When Cu1 Ge3 Ni4 Y2 (P-4m2, tetragonal) is calculated with r2SCAN meta-GGA, the width of the energy range where the principal components of Re ε differ in sign is 0.00 eV and the mean imaginary part of the interband dielectric function from 800 to 2500 nm is 33.